Compound; Symmetry; measured; Theory; Remark; Result
tetragonal cobalt manganite; I4_1/amd, no. 141; -; r2SCAN+U; without LO-TO splitting; maximum zone-center phonon frequency (no LO-TO splitting) 662 cm-1
orthorhombic cesium strontium bromide; Pnma, no. 62; -; DFT (r2SCAN); -; formation energy -2.29 eV per atom
tetragonal Sc2Mo; P4/nmm, no. 129; -; DFT (r2SCAN); -; mean atomic volume 21.4 Å3/atom
monoclinic AgGaGe2Se6; Cc, no. 9; -; DFT (r2SCAN); -; "G 12 GPa; elastic modulus (E) 30 GPa"
trigonal CsP3O8; P-3, no. 147; -; r2SCAN+rVV10; -; net magnetic moment μ 0.00 μB per atom
α-ThSi2-type lanthanum digermanide; -; density 7.059 g/cm³ (α-ThSi2 type, pycnometric); DFT (r2SCAN); -; "density 6.52 g/cm³; decomposition energy ΔE_d (compound minus competing phases) 12 meV per atom; cohesive energy 4.64 eV per atom; total DOS at the Fermi energy 0.39 per eV per atom"
LiCN; Pnma; -; r2SCANh; -; net magnetic moment μ 0.00 μB per atom
wurtz-kesterite Li2ZnSnS4; -; -; DFT (r2SCAN); -; formation energy -1.05 eV per atom